Simulation summary

compound & space group & system & method & result \\
\hline
Sn₁₅C & Amm2 & - & SCAN & near-Fermi-level density of states (DOS, window half-width ≈ 0.4 eV) 0.187 states/eV per atom \\
HfS₂ & - & 2D sheet, uniaxial strain ε_xx = -2%, x ∥ shortest lattice vector & RPBE & energy difference ΔE with respect to the unstrained lattice 4.320 meV atom⁻¹; uniaxial stress (tension positive) -1.599 N/m \\